Formula; Method; E_form [eV per atom]
L12 NbZn3; PBEsol; -0.17